First-principles data

We ran r²SCAN on La<sub>5</sub>P<sub>4</sub>S (#71) and found that its lowest optical phonon at the zone centre (negative if imaginary) is 73.09 cm⁻¹. We ran r²SCAN on a nanosheet of As<sub>5</sub>P (remark: doubtful: it relaxed to a cell whose proportions differ from the given one's by over 8%; without LO-TO splitting) and found that its top optical phonon is 373 cm⁻¹.